First-principles data

trigonal Nb-V-Mo compound Nb4VMo (space group No. 164) / r²SCAN / volume 16.8 Å³/atom